Q: What does HSE06 give for interstitial Hf in diamond cubic Si [Fd-3m] (charge +1, spin 3/2, about Td symmetry, nucleus: Si with 4 Si at 2.36 Å, 8.06 Å from the atom with the most spin, mean of 24 alike) (remark: the isotropic part lacks core polarization)?
A: The isotropic ²⁹Si hyperfine coupling a is -2.36 MHz and the axial ²⁹Si hyperfine coupling b (A∥ = a + 2b) is -0.07 MHz.

Task: estimate the PBEsol on HSE06 geometries result for a Cl substitutional on C in 4H-carborundum (4H polytype, charge +2, spin 1/2, on the hexagonal site of C, about Cs symmetry, nucleus: Si with 4 C at 1.89 to 1.91 Å and 1 Si at 2.63 Å, 2.63 Å from the atom with the most spin) (remark: rough, as it's sensitive to the k-mesh; the isotropic part lacks core polarization).
Answer: isotropic ²⁹Si hyperfine coupling a -1.99 MHz and axial ²⁹Si hyperfine coupling b (A∥ = a + 2b) -1.33 MHz

Task: estimate the PBEsol on HSE06 geometries result for an As substitutional on Si in β-trisilicon tetranitride (charge 0, spin 1/2, about Cs symmetry, nucleus: Si with 4 N at 1.72 to 1.74 Å, 5.87 Å from the atom with the most spin, mean of 2 alike) (remark: this charge is never the stable one; the isotropic part lacks core polarization).
Answer: isotropic ²⁹Si hyperfine coupling a -13.3 MHz and axial ²⁹Si hyperfine coupling b (A∥ = a + 2b) -0.73 MHz